{"compound": "thallium bismuth fluoride (TlBiF4)", "space_group": "No. 31", "method": "G0W0 with spin-orbit coupling", "calculated band gap E_g [eV]": 5.5}
{"compound": "LiNi3F12", "space_group": "P1", "method": "r²SCAN+U", "calculated band gap E_g [eV]": 0.6}